| Formula | Space group | System | Theory | Remark | Computed band gap [eV] | lab value |
|---|---|---|---|---|---|---|
| LaRu$_2$Ge | Cmcm | - | r2SCAN meta-GGA | - | 0.00 | - |
| Zn$_2$Hg$_2$S$_3$Te | R3m | - | r2SCAN meta-GGA | doubtful: the gap is so narrow that the bands may be crossed or inverted | 0.02 | - |
| GaAlTe$_3$ | Cmc2$_1$ | - | HSE12 | - | 1.60 | - |
| HgAg$_5$Zn$_2$ | I4/mmm | - | r2SCAN meta-GGA | - | 0.00 | - |
| Ni3In2Se2 | R-3m | - | rev-vdW-DF2 | - | 0.00 | - |
| Si$_4$H$_8$N$_2$S$_2$ | C2/c | -2% equibiaxial strain in (100) | DFT-LDA | - | 2.83 | - |
| TlRbSn$_2$O$_3$ | R$\bar{3}$m | - | HSE06 hybrid DFT | - | 1.30 | - |
| AgCuBi | I4/mmm | - | GGA-PBEsol | - | 0.00 | - |
| In$_3$As$_2$Sb | Immm | +1% equibiaxial strain in (001) | DFT-LDA | - | 0.00 | - |
| HfMnCoPt | Pmmm | -1% biaxial strain in the (001) plane | PBEsol+SOC | - | 0.00 | - |
| Cs$_2$GeBr$_4$ | I4/mmm | - | r2SCAN meta-GGA | - | 1.45 | - |
| Al$_5$B$_2$P$_2$As$_5$ | R3m | +3% equibiaxial strain in (0001) | HSE06 hybrid DFT | - | 0.95 | - |
| Ba$_2$Sc$_2$O$_5$ | Pbam | pressure: 6 GPa | HSE06 hybrid DFT | - | 4.28 | - |
| thallium manganese fluoride (TlMnF$_3$) | Pm$\bar{3}$m | under uniaxial strain of +2% in the [001] direction, other dimensions fixed | mBJ | - | 3.74 | - |
| CdZn$_3$S$_3$Se | Cm | at the lattice parameters of MgZn$_3$S$_3$Se | evGW0@r²SCAN | - | 3.08 | - |
| HfMnAu6 | C2/m | - | HISS | - | 0.00 | - |
| PbZn$_6$Te$_7$ | R3m | at the lattice parameters of CdZn$_6$Te$_7$ | r2SCAN meta-GGA | - | 0.93 | - |
| Rb$_2$PdHg$_2$Cl$_8$ | C2/m | - | HSE06 hybrid DFT | - | 3.50 | - |
| ScNbZn4 | F-43m | - | r2SCAN meta-GGA | - | 0.00 | - |
| Sn$_4$CGe$_3$ | P3m1 | shear strain of +1.8% between the [0001] and [1$\bar{1}$00] directions | rev-vdW-DF2 | - | 0.00 | - |
| C4H12Br4FeAs | F-43m | - | evGW0@r²SCAN | - | 5.89 | - |
| ZrSnS$_4$ | P$\bar{4}$m2 | - | HSE06 hybrid DFT | - | 1.78 | - |
| TaMo | Pm-3m | - | PBEsol+DMFT | - | 0.00 | - |
| barium oxide (BaO) | P6$_3$mc | - | HSE06 hybrid DFT | - | 3.65 | BaO (rocksalt, Fm-3m): band gap = 4.0 eV |